Relaxed structures from a DFT study of these cases:
- a 2-atom Fe cluster on 4H-SiC(0001), with one H on each top Si atom
- a single Fe adatom on 4H-SiC(0001), with one H on each top Si atom
- a 3-atom Fe cluster on 4H-SiC(0001), with one H on each top Si atom

They can include metastable forms and reference structures, such as a clean host or a free molecule. Learned potentials proposed many of the starting structures, and made any amorphous part.

A slab (C48FeH24Si48, net moment 2 μB), relaxed in r2SCAN+rVV10 with the first 36 atoms held:
121
Lattice="10.6518 0 0 -5.3259 9.2248 0 0 0 29.3" pbc="T T F"
H 0 0 2
H 5.326 0 2
H 2.663 1.537 2
H 7.989 1.537 2
H 0 3.075 2
H 5.326 3.075 2
H -2.663 4.612 2
H 2.663 4.612 2
H 0 6.15 2
H 5.326 6.15 2
H -2.663 7.687 2
H 2.663 7.687 2
C 0 0 3.098
C 5.326 0 3.098
C 2.663 1.537 3.098
C 7.989 1.537 3.098
C 0 3.075 3.098
C 5.326 3.075 3.098
C -2.663 4.612 3.098
C 2.663 4.612 3.098
C 0 6.15 3.098
C 5.326 6.15 3.098
C -2.663 7.687 3.098
C 2.663 7.687 3.098
Si 3.551 0 3.729
Si 8.876 0 3.729
Si 0.888 1.537 3.729
Si 6.214 1.537 3.729
Si -1.775 3.075 3.729
Si 3.551 3.075 3.729
Si 0.888 4.612 3.729
Si 6.214 4.612 3.729
Si -1.775 6.15 3.729
Si 3.551 6.15 3.729
Si -4.438 7.687 3.729
Si 0.888 7.687 3.729
C 8.878 0.003 5.614
C 0.889 1.537 5.619
C 6.214 1.536 5.62
C -1.774 3.075 5.619
C 3.552 3.071 5.615
C 0.888 4.612 5.615
C 6.213 4.611 5.619
C -1.779 6.149 5.614
C 3.551 6.149 5.615
C 0.888 7.687 5.615
C 6.212 7.686 5.619
C -1.775 9.223 5.62
Si 0 -0.001 6.246
Si 2.663 1.536 6.249
Si 7.989 1.537 6.247
Si 0.001 3.075 6.248
Si 5.325 3.072 6.249
Si 2.665 4.607 6.239
Si 7.987 4.611 6.246
Si -0.006 6.149 6.237
Si 5.324 6.147 6.247
Si -2.664 7.685 6.247
Si 2.665 7.69 6.237
Si 0 9.222 6.249
C 2.664 1.535 8.136
C 7.989 1.536 8.131
C 0.002 3.075 8.135
C 5.324 3.071 8.136
C 2.664 4.606 8.118
C 7.987 4.61 8.131
C -0.007 6.148 8.113
C 5.322 6.146 8.135
C -2.665 7.684 8.132
C 2.665 7.691 8.113
C 0.001 9.219 8.139
C 5.325 9.224 8.131
Si 1.772 6.15 8.722
Si -0.887 1.536 8.766
Si 4.439 1.531 8.773
Si 1.777 3.075 8.77
Si 7.1 3.072 8.768
Si -0.889 4.612 8.764
Si 4.434 4.608 8.77
Si 7.098 6.146 8.767
Si -0.89 7.679 8.767
Si 4.435 7.686 8.764
Si -3.552 9.222 8.768
Si 1.78 9.22 8.767
C 1.783 6.134 10.553
C -0.885 1.54 10.657
C 4.443 1.525 10.666
C 1.781 3.074 10.676
C 7.101 3.073 10.662
C -0.89 4.613 10.663
C 4.434 4.605 10.676
C 7.095 6.147 10.657
C -0.893 7.677 10.67
C 4.436 7.688 10.661
C -3.552 9.223 10.661
C 1.785 9.223 10.669
Si 2.647 4.639 11.239
Si 0.02 6.145 11.25
Si 2.656 7.667 11.249
Si -0.002 0.002 11.275
Si 2.669 1.532 11.282
Si 7.995 1.54 11.277
Si 0.001 3.078 11.286
Si 5.327 3.066 11.282
Si 7.986 4.614 11.276
Si 5.321 6.15 11.285
Si -2.671 7.682 11.277
Si 0.009 9.208 11.289
Fe 1.676 6.32 12.73
H 10.647 0.004 12.767
H 2.671 1.526 12.773
H 8.001 1.544 12.768
H -0.016 3.06 12.774
H 5.33 3.061 12.773
H 7.984 4.617 12.767
H 2.552 4.797 12.814
H 5.343 6.157 12.773
H -2.678 7.679 12.769
H 0.005 9.214 12.78
H 0.068 5.91 12.909
H 2.829 7.516 12.908

A slab (C48FeH24Si48, net moment 4 μB), relaxed in r2SCAN+rVV10 with the first 36 atoms held:
121
Lattice="10.6518 0 0 -5.3259 9.2248 0 0 0 29.3" pbc="T T F"
H 0 0 2
H 5.326 0 2
H 2.663 1.537 2
H 7.989 1.537 2
H 0 3.075 2
H 5.326 3.075 2
H -2.663 4.612 2
H 2.663 4.612 2
H 0 6.15 2
H 5.326 6.15 2
H -2.663 7.687 2
H 2.663 7.687 2
C 0 0 3.098
C 5.326 0 3.098
C 2.663 1.537 3.098
C 7.989 1.537 3.098
C 0 3.075 3.098
C 5.326 3.075 3.098
C -2.663 4.612 3.098
C 2.663 4.612 3.098
C 0 6.15 3.098
C 5.326 6.15 3.098
C -2.663 7.687 3.098
C 2.663 7.687 3.098
Si 3.551 0 3.729
Si 8.876 0 3.729
Si 0.888 1.537 3.729
Si 6.214 1.537 3.729
Si -1.775 3.075 3.729
Si 3.551 3.075 3.729
Si 0.888 4.612 3.729
Si 6.214 4.612 3.729
Si -1.775 6.15 3.729
Si 3.551 6.15 3.729
Si -4.438 7.687 3.729
Si 0.888 7.687 3.729
C 3.55 -0.001 5.617
C 8.876 -0.001 5.617
C 0.888 1.537 5.617
C 6.214 1.537 5.617
C -1.775 3.075 5.617
C 3.551 3.075 5.617
C 0.888 4.611 5.616
C 6.214 4.612 5.616
C -1.775 6.15 5.616
C 3.551 6.149 5.617
C -4.438 7.687 5.617
C 0.887 7.688 5.617
Si 5.325 0 6.245
Si 10.651 -0.001 6.243
Si 2.664 1.536 6.245
Si 7.989 1.536 6.245
Si -0.001 3.073 6.245
Si 5.326 3.074 6.243
Si -2.663 4.611 6.243
Si 2.662 4.612 6.245
Si 0 6.149 6.243
Si 5.326 6.149 6.244
Si -2.663 7.686 6.244
Si 2.662 7.685 6.245
C 5.324 -0.001 8.128
C 2.663 1.536 8.128
C 7.989 1.534 8.128
C -0.001 3.072 8.129
C 5.326 3.075 8.127
C 2.661 4.611 8.128
C 7.988 4.609 8.129
C -0.001 6.148 8.126
C 5.324 6.148 8.13
C -2.664 7.686 8.13
C 2.661 7.685 8.129
C 5.325 9.222 8.126
Si 1.772 0 8.76
Si 4.438 1.536 8.761
Si 9.763 1.534 8.762
Si 1.774 3.072 8.764
Si 7.099 3.069 8.76
Si -0.886 4.609 8.759
Si 4.435 4.607 8.761
Si 1.773 6.147 8.762
Si 7.1 6.147 8.751
Si -0.886 7.684 8.761
Si 4.435 7.687 8.76
Si 1.773 9.222 8.764
C 7.1 6.145 10.648
C 1.77 0.002 10.654
C 4.436 1.534 10.653
C 9.762 1.534 10.654
C 1.774 3.072 10.656
C 7.095 3.065 10.653
C -0.882 4.61 10.654
C 4.434 4.604 10.654
C 1.774 6.147 10.654
C -0.884 7.683 10.655
C 4.434 7.691 10.654
C 1.773 9.221 10.656
Si 7.995 4.596 11.243
Si 5.311 6.148 11.247
Si -2.659 7.697 11.25
Si 5.325 0 11.273
Si 2.663 1.537 11.273
Si 7.99 1.532 11.274
Si -0.001 3.069 11.273
Si 5.323 3.071 11.275
Si 2.66 4.611 11.274
Si 0 6.148 11.276
Si 2.659 7.684 11.274
Si 5.324 9.223 11.277
H 10.648 0.005 12.766
H 2.664 1.531 12.763
H 7.99 1.538 12.763
H -0.003 3.072 12.763
H 5.32 3.064 12.764
H 2.665 4.614 12.763
H 7.986 4.606 12.807
H 0.006 6.148 12.765
H 5.318 6.146 12.817
H -2.664 7.689 12.82
H 2.663 7.683 12.763
H -0.007 9.222 12.763
Fe 7.093 6.157 13.11

A slab (C48FeH24Si48, net moment 2 μB), relaxed in r2SCAN+rVV10 with the first 36 atoms held:
121
Lattice="10.6518 0 0 -5.3259 9.2248 0 0 0 29.3" pbc="T T F"
H 0 0 2
H 5.326 0 2
H 2.663 1.537 2
H 7.989 1.537 2
H 0 3.075 2
H 5.326 3.075 2
H -2.663 4.612 2
H 2.663 4.612 2
H 0 6.15 2
H 5.326 6.15 2
H -2.663 7.687 2
H 2.663 7.687 2
C 0 0 3.098
C 5.326 0 3.098
C 2.663 1.537 3.098
C 7.989 1.537 3.098
C 0 3.075 3.098
C 5.326 3.075 3.098
C -2.663 4.612 3.098
C 2.663 4.612 3.098
C 0 6.15 3.098
C 5.326 6.15 3.098
C -2.663 7.687 3.098
C 2.663 7.687 3.098
Si 3.551 0 3.729
Si 8.876 0 3.729
Si 0.888 1.537 3.729
Si 6.214 1.537 3.729
Si -1.775 3.075 3.729
Si 3.551 3.075 3.729
Si 0.888 4.612 3.729
Si 6.214 4.612 3.729
Si -1.775 6.15 3.729
Si 3.551 6.15 3.729
Si -4.438 7.687 3.729
Si 0.888 7.687 3.729
C 3.551 0 5.615
C 8.876 -0.001 5.619
C 0.884 1.537 5.614
C 6.214 1.537 5.615
C -1.776 3.075 5.619
C 3.551 3.075 5.615
C 0.888 4.612 5.62
C 6.216 4.616 5.614
C 3.551 6.149 5.62
C -1.774 6.15 5.619
C -4.437 7.688 5.619
C 0.89 7.684 5.615
Si -0.001 0 6.247
Si 2.658 1.538 6.237
Si 7.988 1.537 6.248
Si -0.001 3.075 6.247
Si 5.329 3.08 6.237
Si -2.662 4.613 6.247
Si 2.664 4.611 6.249
Si 0.001 6.15 6.249
Si 5.327 6.151 6.247
Si -2.661 7.688 6.248
Si 2.663 7.686 6.249
Si 0.003 9.221 6.239
C -0.001 0 8.131
C 2.657 1.538 8.113
C 7.987 1.536 8.135
C -0.001 3.075 8.132
C 5.329 3.081 8.113
C -2.662 4.613 8.131
C 2.665 4.609 8.138
C 0.002 6.15 8.136
C 5.327 6.151 8.132
C -2.66 7.689 8.135
C 2.662 7.686 8.136
C 0.003 9.221 8.118
Si 4.437 1.541 8.722
Si 1.776 0.003 8.764
Si 9.763 1.537 8.767
Si 1.775 3.07 8.767
Si 7.1 3.076 8.764
Si -0.887 4.612 8.768
Si 4.444 4.611 8.767
Si 1.778 6.147 8.773
Si -3.549 6.151 8.767
Si -0.884 7.69 8.77
Si 4.439 7.688 8.768
Si 1.772 9.224 8.77
C 4.447 1.523 10.553
C 1.774 0.004 10.663
C 9.759 1.536 10.657
C 1.77 3.067 10.669
C 7.099 3.079 10.663
C -0.887 4.612 10.662
C 4.449 4.613 10.669
C 1.782 6.14 10.666
C -3.546 6.154 10.657
C -0.881 7.688 10.677
C 4.439 7.688 10.662
C 1.772 9.22 10.677
Si 5.31 0.029 11.239
Si 2.683 1.535 11.248
Si 5.319 3.056 11.249
Si -0.003 0.003 11.277
Si 7.985 1.539 11.287
Si -0.007 3.071 11.278
Si -2.663 4.617 11.277
Si 2.673 4.597 11.29
Si 0.007 6.145 11.283
Si 5.334 6.154 11.278
Si -2.662 7.692 11.287
Si 2.664 7.68 11.283
Fe 4.34 1.709 12.729
H -0.004 0.006 12.768
H 5.215 0.19 12.815
H 8.009 1.545 12.775
H -0.012 3.068 12.769
H -2.666 4.62 12.768
H 2.668 4.604 12.78
H 0.009 6.14 12.774
H 5.338 6.158 12.769
H -2.679 7.673 12.775
H 2.668 7.675 12.774
H 2.738 1.291 12.914
H 5.502 2.889 12.914

A slab (C48FeH24Si48, net moment 2 μB), relaxed in PBEsol with the first 36 atoms held:
121
Lattice="10.6518 0 0 -5.3259 9.2248 0 0 0 29.3" pbc="T T F"
H 0 0 2
H 5.326 0 2
H 2.663 1.537 2
H 7.989 1.537 2
H 0 3.075 2
H 5.326 3.075 2
H -2.663 4.612 2
H 2.663 4.612 2
H 0 6.15 2
H 5.326 6.15 2
H -2.663 7.687 2
H 2.663 7.687 2
C 0 0 3.098
C 5.326 0 3.098
C 2.663 1.537 3.098
C 7.989 1.537 3.098
C 0 3.075 3.098
C 5.326 3.075 3.098
C -2.663 4.612 3.098
C 2.663 4.612 3.098
C 0 6.15 3.098
C 5.326 6.15 3.098
C -2.663 7.687 3.098
C 2.663 7.687 3.098
Si 3.551 0 3.729
Si 8.876 0 3.729
Si 0.888 1.537 3.729
Si 6.214 1.537 3.729
Si -1.775 3.075 3.729
Si 3.551 3.075 3.729
Si 0.888 4.612 3.729
Si 6.214 4.612 3.729
Si -1.775 6.15 3.729
Si 3.551 6.15 3.729
Si -4.438 7.687 3.729
Si 0.888 7.687 3.729
C 3.551 0 5.616
C 8.875 -0.001 5.619
C 0.883 1.537 5.614
C 6.214 1.537 5.616
C 3.55 3.076 5.615
C 8.876 3.075 5.619
C 0.888 4.612 5.621
C 6.216 4.616 5.614
C 3.551 6.149 5.621
C -1.774 6.151 5.619
C -4.437 7.688 5.619
C 0.89 7.684 5.616
Si 10.651 0 6.248
Si 2.658 1.538 6.237
Si 7.987 1.536 6.25
Si -0.001 3.075 6.249
Si 5.329 3.08 6.237
Si -2.662 4.614 6.248
Si 5.327 6.151 6.249
Si -2.661 7.688 6.25
Si 0.003 9.221 6.24
Si 2.664 4.611 6.252
Si 0.001 6.15 6.251
Si 2.663 7.687 6.251
C 10.65 0 8.133
C 2.656 1.538 8.115
C 7.986 1.536 8.138
C -0.001 3.075 8.135
C 5.33 3.082 8.115
C -2.662 4.614 8.133
C 2.665 4.609 8.142
C 0.002 6.151 8.139
C 5.327 6.151 8.135
C -2.66 7.689 8.138
C 2.661 7.687 8.14
C 0.002 9.221 8.121
Si 4.436 1.541 8.721
Si 1.775 0.002 8.766
Si 7.097 -0.001 8.775
Si 9.762 1.537 8.77
Si 1.774 3.07 8.771
Si 7.1 3.077 8.766
Si -0.887 4.613 8.771
Si 4.444 4.611 8.771
Si 1.777 6.147 8.777
Si -3.549 6.152 8.77
Si -0.885 7.691 8.775
Si 4.438 7.688 8.771
C 4.444 1.528 10.556
C 1.771 0.003 10.665
C 9.757 1.537 10.661
C 1.769 3.067 10.675
C 7.101 3.08 10.665
C -0.887 4.613 10.666
C 4.449 4.614 10.675
C 1.782 6.139 10.671
C -3.546 6.156 10.661
C -0.881 7.69 10.683
C 4.438 7.688 10.666
C 1.77 9.22 10.683
Si 5.308 0.032 11.242
Si 2.682 1.532 11.245
Si 5.321 3.056 11.245
Si 10.647 0.003 11.281
Si 7.982 1.541 11.293
Si -0.009 3.071 11.284
Si -2.663 4.619 11.281
Si 2.673 4.596 11.297
Si 0.007 6.145 11.289
Si 5.334 6.156 11.284
Si -2.662 7.695 11.293
Si 2.664 7.679 11.289
Fe 4.351 1.688 12.709
H 10.647 0.006 12.785
H 5.199 0.216 12.843
H 8.006 1.55 12.794
H -0.017 3.069 12.787
H -2.666 4.62 12.785
H 2.668 4.604 12.8
H 0.01 6.136 12.792
H 5.34 6.162 12.787
H -2.682 7.679 12.794
H 2.67 7.672 12.792
H 2.788 1.214 12.918
H 5.542 2.807 12.917

A slab (C48FeH24Si48, net moment 2 μB), relaxed in rev-vdW-DF2 with the first 36 atoms held:
121
Lattice="10.6518 0 0 -5.3259 9.2248 0 0 0 29.3" pbc="T T F"
H 0 0 2
H 5.326 0 2
H 2.663 1.537 2
H 7.989 1.537 2
H 0 3.075 2
H 5.326 3.075 2
H -2.663 4.612 2
H 2.663 4.612 2
H 0 6.15 2
H 5.326 6.15 2
H -2.663 7.687 2
H 2.663 7.687 2
C 0 0 3.098
C 5.326 0 3.098
C 2.663 1.537 3.098
C 7.989 1.537 3.098
C 0 3.075 3.098
C 5.326 3.075 3.098
C -2.663 4.612 3.098
C 2.663 4.612 3.098
C 0 6.15 3.098
C 5.326 6.15 3.098
C -2.663 7.687 3.098
C 2.663 7.687 3.098
Si 3.551 0 3.729
Si 8.876 0 3.729
Si 0.888 1.537 3.729
Si 6.214 1.537 3.729
Si -1.775 3.075 3.729
Si 3.551 3.075 3.729
Si 0.888 4.612 3.729
Si 6.214 4.612 3.729
Si -1.775 6.15 3.729
Si 3.551 6.15 3.729
Si -4.438 7.687 3.729
Si 0.888 7.687 3.729
C 3.551 0 5.623
C 8.876 -0.001 5.626
C 0.884 1.537 5.621
C 6.214 1.537 5.623
C -1.776 3.075 5.626
C 3.55 3.075 5.623
C 0.888 4.612 5.627
C 6.216 4.616 5.621
C 3.551 6.149 5.627
C -1.774 6.15 5.626
C -4.437 7.688 5.626
C 0.89 7.684 5.622
Si -0.001 0 6.261
Si 2.658 1.538 6.252
Si 7.987 1.537 6.262
Si -0.001 3.075 6.261
Si 5.328 3.079 6.252
Si -2.662 4.613 6.261
Si 2.664 4.611 6.264
Si 0.001 6.15 6.263
Si 5.327 6.15 6.261
Si -2.661 7.688 6.262
Si 2.663 7.686 6.263
Si 0.003 9.221 6.253
C 2.657 1.538 8.135
C 5.329 3.081 8.135
C 0.003 9.221 8.139
C -0.001 0 8.152
C 7.987 1.536 8.156
C -0.001 3.075 8.152
C -2.662 4.613 8.152
C 2.665 4.61 8.159
C 0.002 6.15 8.156
C 5.327 6.151 8.152
C -2.661 7.689 8.155
C 2.662 7.686 8.156
Si 4.437 1.54 8.749
Si 1.776 0.003 8.791
Si 9.763 1.537 8.793
Si 1.774 3.071 8.794
Si 7.099 3.076 8.791
Si -0.888 4.612 8.794
Si 4.443 4.612 8.794
Si 1.777 6.147 8.799
Si -3.549 6.151 8.793
Si -0.885 7.689 8.796
Si 4.439 7.687 8.794
Si 1.773 9.224 8.796
C 4.446 1.524 10.591
C 1.773 0.004 10.696
C 9.758 1.537 10.69
C 1.769 3.068 10.703
C 7.099 3.079 10.696
C -0.888 4.612 10.695
C 4.448 4.614 10.703
C 1.781 6.139 10.699
C -3.547 6.155 10.69
C -0.882 7.687 10.709
C 4.439 7.688 10.695
C 1.773 9.22 10.709
Si -0.003 0.004 11.317
Si 5.311 0.026 11.277
Si 2.682 1.535 11.288
Si 7.984 1.54 11.328
Si -0.008 3.071 11.319
Si 5.319 3.057 11.288
Si -2.664 4.617 11.317
Si 2.672 4.596 11.334
Si 0.006 6.145 11.323
Si 5.333 6.155 11.319
Si -2.662 7.693 11.328
Si 2.664 7.679 11.324
H -0.005 0.008 12.818
H 8.011 1.545 12.825
Fe 4.341 1.707 12.782
H -0.014 3.068 12.82
H -2.667 4.621 12.818
H 2.667 4.606 12.834
H 0.008 6.139 12.824
H 5.339 6.159 12.82
H -2.681 7.672 12.825
H 2.668 7.675 12.824
H 5.216 0.188 12.865
H 2.747 1.255 12.961
H 5.527 2.864 12.961

A slab (C48Fe2H24Si48, net moment 4 μB), relaxed in r2SCAN+rVV10 with the first 36 atoms held:
122
Lattice="10.6518 0 0 -5.3259 9.2248 0 0 0 29.3" pbc="T T F"
H 0 0 2
H 5.326 0 2
H 2.663 1.537 2
H 7.989 1.537 2
H 0 3.075 2
H 5.326 3.075 2
H -2.663 4.612 2
H 2.663 4.612 2
H 0 6.15 2
H 5.326 6.15 2
H -2.663 7.687 2
H 2.663 7.687 2
C 0 0 3.098
C 5.326 0 3.098
C 2.663 1.537 3.098
C 7.989 1.537 3.098
C 0 3.075 3.098
C 5.326 3.075 3.098
C -2.663 4.612 3.098
C 2.663 4.612 3.098
C 0 6.15 3.098
C 5.326 6.15 3.098
C -2.663 7.687 3.098
C 2.663 7.687 3.098
Si 3.551 0 3.729
Si 8.876 0 3.729
Si 0.888 1.537 3.729
Si 6.214 1.537 3.729
Si -1.775 3.075 3.729
Si 3.551 3.075 3.729
Si 0.888 4.612 3.729
Si 6.214 4.612 3.729
Si -1.775 6.15 3.729
Si 3.551 6.15 3.729
Si -4.438 7.687 3.729
Si 0.888 7.687 3.729
C 3.551 0.001 5.613
C 0.888 1.537 5.619
C 6.216 1.54 5.617
C -1.774 3.073 5.617
C 3.552 3.078 5.617
C 0.888 4.61 5.619
C 6.215 4.614 5.618
C -1.773 6.148 5.614
C 3.549 6.15 5.617
C 0.888 7.687 5.619
C 6.211 7.688 5.613
C 3.549 9.223 5.619
Si 5.327 0.004 6.243
Si 10.65 -0.001 6.246
Si 2.666 1.54 6.242
Si 7.991 1.537 6.249
Si 5.328 3.077 6.246
Si -2.66 4.611 6.244
Si 2.662 4.614 6.249
Si 0.001 6.148 6.246
Si 5.324 6.152 6.244
Si -2.664 7.685 6.235
Si 0 3.073 6.251
Si 2.662 7.686 6.251
C 5.326 0.006 8.124
C 2.669 1.54 8.124
C 7.993 1.536 8.135
C -0.001 3.072 8.141
C 5.329 3.079 8.13
C -2.659 4.609 8.127
C 2.66 4.615 8.135
C 0 6.149 8.13
C 5.321 6.152 8.127
C -2.665 7.683 8.107
C 2.662 7.685 8.141
C -5.326 9.224 8.13
Si -0.895 7.693 8.741
Si -3.542 9.221 8.741
Si 7.1 0.001 8.768
Si -0.884 1.533 8.779
Si 4.442 1.543 8.765
Si 1.778 3.074 8.767
Si 7.104 3.074 8.766
Si -0.887 4.613 8.773
Si 4.437 4.614 8.766
Si 7.098 6.144 8.751
Si 1.77 6.15 8.779
Si 4.439 7.688 8.773
C 7.08 6.113 10.632
C -0.896 7.676 10.594
C -3.556 9.211 10.594
C 7.097 0.002 10.658
C -0.884 1.529 10.693
C 4.447 1.551 10.672
C 1.779 3.072 10.658
C 7.106 3.068 10.657
C -0.886 4.61 10.677
C 4.431 4.613 10.657
C 1.767 6.149 10.693
C 4.436 7.688 10.677
Si -0.025 6.175 11.248
Si -5.291 9.216 11.248
Si 2.665 1.527 11.261
Si 7.981 1.534 11.286
Si 0.012 3.072 11.295
Si 5.333 3.086 11.279
Si 2.664 4.604 11.286
Si 7.984 4.605 11.284
Si 5.323 6.141 11.284
Si -2.696 7.628 11.262
Si 2.655 7.696 11.295
Si -0.009 9.221 11.263
H 7.965 1.533 12.777
H 0.02 3.091 12.784
H 5.338 3.096 12.769
H 2.672 4.588 12.777
H 7.965 4.601 12.772
H 5.329 6.123 12.771
H -0.261 6.304 12.795
H 2.667 7.712 12.784
Fe -1.061 7.98 12.802
H -5.063 9.074 12.795
Fe -3.213 9.222 12.803
H 2.462 1.651 12.875
H 0.205 9.099 12.876
H -1.994 8.845 13.861

A slab (C48Fe2H24Si48, net moment 6 μB), relaxed in r2SCAN+rVV10 with the first 36 atoms held:
122
Lattice="10.6518 0 0 -5.3259 9.2248 0 0 0 29.3" pbc="T T F"
H 0 0 2
H 5.326 0 2
H 2.663 1.537 2
H 7.989 1.537 2
H 0 3.075 2
H 5.326 3.075 2
H -2.663 4.612 2
H 2.663 4.612 2
H 0 6.15 2
H 5.326 6.15 2
H -2.663 7.687 2
H 2.663 7.687 2
C 0 0 3.098
C 5.326 0 3.098
C 2.663 1.537 3.098
C 7.989 1.537 3.098
C 0 3.075 3.098
C 5.326 3.075 3.098
C -2.663 4.612 3.098
C 2.663 4.612 3.098
C 0 6.15 3.098
C 5.326 6.15 3.098
C -2.663 7.687 3.098
C 2.663 7.687 3.098
Si 3.551 0 3.729
Si 8.876 0 3.729
Si 0.888 1.537 3.729
Si 6.214 1.537 3.729
Si -1.775 3.075 3.729
Si 3.551 3.075 3.729
Si 0.888 4.612 3.729
Si 6.214 4.612 3.729
Si -1.775 6.15 3.729
Si 3.551 6.15 3.729
Si -4.438 7.687 3.729
Si 0.888 7.687 3.729
C 3.551 -0.001 5.618
C 8.877 0 5.617
C 0.888 1.536 5.617
C 6.214 1.538 5.617
C -1.775 3.075 5.618
C 3.551 3.073 5.617
C 0.888 4.611 5.615
C 6.213 4.612 5.617
C -1.776 6.149 5.615
C 3.551 6.149 5.618
C 0.888 7.688 5.615
C 6.213 7.686 5.617
Si 5.326 -0.001 6.245
Si 2.663 1.536 6.247
Si 7.989 1.536 6.245
Si 0.001 3.073 6.244
Si 5.325 3.073 6.245
Si 2.662 4.609 6.245
Si 7.987 4.612 6.244
Si 0 6.149 6.241
Si 5.325 6.149 6.247
Si -2.665 7.685 6.245
Si 2.663 7.687 6.245
Si 5.326 9.223 6.245
C 5.326 -0.001 8.127
C 2.662 1.536 8.133
C 7.988 1.535 8.131
C 0 3.073 8.127
C 5.325 3.073 8.129
C 2.662 4.607 8.128
C 7.988 4.611 8.127
C 5.325 6.148 8.133
C 0.001 6.151 8.119
C -2.666 7.684 8.128
C 2.663 7.687 8.127
C 5.325 9.222 8.129
Si 4.438 1.534 8.765
Si 9.764 1.535 8.76
Si 1.773 3.073 8.767
Si 7.1 3.073 8.76
Si -0.884 4.618 8.752
Si 4.436 4.609 8.764
Si 1.773 6.146 8.76
Si 7.101 6.147 8.767
Si -0.889 7.683 8.76
Si 4.436 7.685 8.765
Si -3.551 9.221 8.764
Si 1.773 9.221 8.763
C -0.878 4.628 10.622
C 1.785 6.148 10.637
C -0.893 7.694 10.637
C 4.438 1.538 10.661
C 9.763 1.533 10.655
C 1.77 3.074 10.673
C 7.098 3.071 10.655
C 4.437 4.609 10.655
C -3.548 6.145 10.673
C 4.439 7.687 10.661
C -3.552 9.222 10.656
C 1.774 9.222 10.662
Si -0.016 3.081 11.24
Si -2.649 4.602 11.24
Si 2.662 1.533 11.276
Si 7.99 1.538 11.276
Si 5.323 3.076 11.272
Si 2.658 4.623 11.273
Si 5.323 6.146 11.276
Si -2.651 7.688 11.273
Si 2.658 7.677 11.262
Si -5.323 9.223 11.272
Si -0.006 9.215 11.263
Si 0.022 6.186 11.355
H 0.003 0.005 12.764
H 2.663 1.525 12.768
H 7.989 1.537 12.768
H -0.014 3.059 12.835
H 5.33 3.079 12.764
H 2.679 4.639 12.766
H 7.985 4.592 12.834
H 5.315 6.143 12.768
H -2.648 7.714 12.766
H 2.636 7.656 12.765
H -0.012 9.186 12.765
Fe -0.937 4.524 12.959
Fe 0.119 6.347 13.723
H -0.597 5.102 14.62

A slab (C48Fe2H24Si48, net moment 4 μB), relaxed in PBEsol with the first 36 atoms held:
122
Lattice="10.6518 0 0 -5.3259 9.2248 0 0 0 29.3" pbc="T T F"
H 0 0 2
H 5.326 0 2
H 2.663 1.537 2
H 7.989 1.537 2
H 0 3.075 2
H 5.326 3.075 2
H -2.663 4.612 2
H 2.663 4.612 2
H 0 6.15 2
H 5.326 6.15 2
H -2.663 7.687 2
H 2.663 7.687 2
C 0 0 3.098
C 5.326 0 3.098
C 2.663 1.537 3.098
C 7.989 1.537 3.098
C 0 3.075 3.098
C 5.326 3.075 3.098
C -2.663 4.612 3.098
C 2.663 4.612 3.098
C 0 6.15 3.098
C 5.326 6.15 3.098
C -2.663 7.687 3.098
C 2.663 7.687 3.098
Si 3.551 0 3.729
Si 8.876 0 3.729
Si 0.888 1.537 3.729
Si 6.214 1.537 3.729
Si -1.775 3.075 3.729
Si 3.551 3.075 3.729
Si 0.888 4.612 3.729
Si 6.214 4.612 3.729
Si -1.775 6.15 3.729
Si 3.551 6.15 3.729
Si -4.438 7.687 3.729
Si 0.888 7.687 3.729
C 3.552 0.001 5.613
C 0.888 1.537 5.62
C 6.217 1.54 5.617
C -1.773 3.072 5.619
C 3.552 3.079 5.617
C 0.888 4.609 5.62
C 6.215 4.615 5.618
C -1.773 6.147 5.613
C 3.548 6.15 5.619
C 0.888 7.687 5.62
C 6.21 7.688 5.613
C 3.548 9.223 5.62
Si 5.327 0.004 6.242
Si 10.649 -0.001 6.247
Si 2.667 1.541 6.242
Si 5.328 3.078 6.247
Si -2.659 4.61 6.245
Si 0.001 6.147 6.247
Si 5.323 6.152 6.245
Si -2.664 7.685 6.232
Si 7.992 1.536 6.252
Si 0 3.072 6.255
Si 2.661 4.614 6.252
Si 2.661 7.685 6.255
C 5.327 0.007 8.124
C 2.669 1.542 8.124
C 7.994 1.535 8.141
C -0.001 3.072 8.148
C 5.329 3.08 8.132
C -2.657 4.607 8.13
C 2.659 4.615 8.141
C 0 6.148 8.134
C 5.319 6.152 8.13
C -2.666 7.681 8.104
C 2.661 7.685 8.148
C 5.325 9.224 8.134
Si 7.097 6.142 8.748
Si -0.895 7.693 8.737
Si -3.541 9.221 8.737
Si 7.099 0.001 8.774
Si -0.883 1.531 8.788
Si 4.443 1.544 8.765
Si 1.778 3.073 8.774
Si 7.104 3.074 8.771
Si -0.887 4.614 8.78
Si 4.436 4.614 8.771
Si 1.768 6.15 8.788
Si 4.439 7.688 8.78
C 7.077 6.108 10.632
C -0.9 7.681 10.59
C -3.55 9.21 10.589
C 7.094 0.001 10.669
C -0.882 1.526 10.705
C 4.448 1.554 10.669
C 1.781 3.069 10.669
C 7.107 3.069 10.662
C -0.884 4.61 10.686
C 4.43 4.614 10.662
C 1.763 6.149 10.705
C 4.435 7.689 10.685
Si -2.699 7.625 11.226
Si 2.669 1.523 11.26
Si 7.981 1.533 11.296
Si 0.013 3.07 11.307
Si 5.334 3.088 11.283
Si 2.664 4.603 11.296
Si 7.986 4.604 11.291
Si 5.321 6.143 11.291
Si -0.031 6.181 11.261
Si 2.653 7.696 11.307
Si -5.283 9.213 11.261
Si -0.015 9.222 11.26
H 7.958 1.536 12.8
H 0.023 3.091 12.809
H 5.34 3.098 12.785
H 2.678 4.585 12.8
H 7.964 4.61 12.792
H 5.338 6.128 12.792
H -0.331 6.316 12.825
H 2.667 7.715 12.809
Fe -1.063 7.947 12.762
H -5.016 9.018 12.825
Fe -3.238 9.203 12.762
H 2.499 1.588 12.906
H 0.129 9.105 12.906
H -2.108 8.649 13.83
